{"compound": "TiSe2", "system": "sheet, two layers, parallel, Se over Se", "method": "PBE+D3(BJ)", "adhesion energy between the two layers [J m⁻²]": 0.343}
{"compound": "ThNCl", "space_group": "P4/nmm", "method": "DFT-PBEsol", "B0 [GPa]": 94}
{"compound": "Co1 I2", "system": "2D sheet", "method": "rev-vdW-DF2", "electron work function [eV]": 4.79}
{"compound": "In1 N3 Sc2", "space_group": "Immm", "method": "DFT-PBE", "average volume per atom [Å3/atom]": 12.0}
{"compound": "FeMo", "space_group": "Pm-3m", "system": "1 + 1 superlattice", "method": "DFT (r2SCAN)", "calculated bandgap [eV]": 0.00}
{"compound": "Ga1 P1 V2", "space_group": "P63/mmc", "method": "DFT-PBEsol", "density of states within about 0.4 eV of the Fermi energy [states/eV per atom]": 0.640}
{"compound": "Hf1 Li2 Ta1", "space_group": "Pmm2", "method": "PET-OMAD-S (machine-learned potential)", "average volume per atom [Å3/atom]": 18.5}
{"compound": "Mo1 Nb1 S1 Se1 Te2", "space_group": "P3m1", "system": "1/1 SL", "method": "DFT (r2SCAN)", "remark": "doubtful", "density of states within about 0.4 eV of the Fermi energy [states/eV per atom]": 0.432}